First-principles data

At the r2SCAN level, Ti2TaAu2N2 (0001) (space group P63/mmc) (remark: on (0001), next to Au) shows a dissociative adsorption barrier of gas-phase H2 (r2SCAN) of 0.87 eV, a transition-state energy E_TS for dissociative adsorption of H2 (r²SCAN) of 0.87 eV and an E_ads(dissociated H2, adjacent fragments, r2SCAN) of 0.75 eV.
At the r2SCAN level, Ba7Nb2O12 (01-12) (space group R32) (remark: on (01−12), next to Ba and O) shows a dissociative adsorption barrier of gas-phase H2 (r2SCAN) of 0.02 eV, a dissociation barrier of adsorbed H2 (r2SCAN) of 0.17 eV, a transition-state energy E_TS for dissociative adsorption of H2 (r²SCAN) of 0.02 eV and an E_ads(dissociated H2, adjacent fragments, r2SCAN) of -0.16 eV.